Simulation summary

Formula; Symmetry; System; Theory; Remark; Result
NaLiNb2O6; R3; -; r²SCAN, for one domain at 0 K; -; absolute c-axis piezoelectric strain coefficient d33 11.7 pC/N
CsTaMoO6; Ima2; -; an independent-particle absorption spectrum (r²SCAN, shifted to G0W0's gap); -; "birefringence Δn at 285 nm 0.388; refractive index at 285 nm 2.81; computed optical absorption edge minus bandgap 0.12 eV"
CdInAlTe4; I-4; -; hybrid DFT (HSE06); -; computed band gap Eg 2.12 eV
BeWN2; R3m; -; DFT (r2SCAN); -; magnetic moment per atom 0.00 μB per atom
Ac2OsTe; R-3m; -; DFT (r2SCAN); -; V/N 33.6 Å³ per atom
Sr2HfZrO6; P2_1/c; -; DFT (r2SCAN); -; "mass per unit volume 6.52 g/cm³; energy above the convex hull of competing phases 0 meV per atom; atomisation energy per atom 6.89 eV atom⁻¹"
Cs2Hg3Se4; C222; -; r²SCAN+rVV10; -; ΔHf -0.68 eV atom⁻¹
LaCuSb2; Cmcm; -; r²SCAN+rVV10; -; ΔHf -0.74 eV atom⁻¹
HfNF; R-3m; -; r²SCAN, of the electrons alone, at long wavelengths; -; "birefringence δ 0.284; optical refractive index 2.256"
Zn3AsBr3; Pm; -; a fit to the RPA's screening (on r²SCAN's bands); -; screening parameter 1.17 Å⁻¹
Li2ZrBr6; P-31m; -; hybrid DFT (HSE06); -; computed Eg^dir 3.85 eV
LiH; P6_3/mmc; temperature: 600, bands: hse06, doping: 20; Boltzmann transport at a constant relaxation time (r²SCAN's bands fitted to HSE06's, with spin-orbit coupling); -; "Seebeck coefficient at 600 K and a hole concentration of 10²⁰ cm⁻³ in the constant relaxation time approximation 204 uV/K; hole conductivity effective mass m*c (p = 10²⁰ cm⁻³, T = 600 K) 0.51 m_e; Fermi surface complexity factor at 600 K for a hole concentration of 10²⁰ cm⁻³ 3.0; maximum p-type power factor at 600 K (τ = 10 fs) 25.1 μW/(cm K²); doping-optimized p-type power factor along the most favorable axis at 600 K for a 10 fs scattering time 64.0 μW/(cm K²); p-type power factor anisotropy at 600 K (best-axis peak over worst-axis value at the same doping) 11.4"
Mg8PdHg; P4/mmm; -; DFT (r2SCAN); -; V/N 20.6 Å³ per atom
LaLuSe3; Cmcm; -; DFT (r2SCAN); -; static εr 18.3
Li2CaO2; P-3m1; -; a calculation of effective masses (r²SCAN on HSE06's structure, without spin-orbit coupling); -; "smallest principal effective mass of holes 1.59 m_e; effective hole mass mh* along the direction of largest mass 2.88 m_e; energy separation to the next band at the valence band maximum 0.00 eV; minimum CB to CB+1 separation ΔE_min around the CBM 2.60 eV; closest approach in energy of the top valence band to the next lower band around the VBM 0.00 eV"
AcNiSi3; I4mm; -; DFT (PBEsol); -; V/N 17.5 Å³ per atom
NdBO3; Pnma; -; r²SCAN, quasi-harmonic to first order; -; "αV/3 at 300 K (r2SCAN) 11.8 ppm/°C; mean αL (r²SCAN, 300–1000 K) 13.0 ppm/°C; mode-averaged Grüneisen parameter at 300 K calculated with the r²SCAN functional 1.78; constant-volume thermal pressure coefficient at 300 K from the r2SCAN functional 4.13 MPa/K"
Li7Mg4N5; R-3m; -; DFT (r2SCAN); -; magnetic moment per atom 0.00 μB per atom
Li3YBi2Se2S4; C2/m; -; r²SCAN+D4; -; "mass per unit volume 5.17 g/cm³; energy above the convex hull of competing phases 7 meV per atom"
Ba2TiO4; Cmcm; -; DFT (r2SCAN); without LO-TO splitting; maximum zone-center phonon frequency (no LO-TO splitting) 594 cm^-1
defect chalcopyrite HgAl2Se4; -; -; DFT (r2SCAN); -; magnetic moment per atom 0.00 μB per atom
Rb2SnGeO3; R3m; -; hybrid DFT (HSE06); -; "computed Eg^dir 1.91 eV; mass per unit volume 4.37 g/cm³; energy above the convex hull of competing phases 87 meV per atom"
PbSnF6; R-3; -; DFT (PBEsol); -; ΔHf -2.43 eV atom⁻¹
RbSb3O4Cl2; Amm2; -; hybrid DFT (HSE06); -; computed Eg^dir 3.27 eV